{"compound": "farringtonite (Mg3P2O8)", "method": "PBEsol", "calculated band gap [eV]": 5.07}
{"compound": "ordered Sn0.125Si0.375Ge0.5", "space_group": "P-4m2", "system": "[001] axis strained by +1.6%, remaining dimensions unchanged", "method": "PBE", "remark": "doubtful: the gap is so narrow that the bands may be inverted", "m_h* (harmonic average over directions) [mₑ]": 0.061}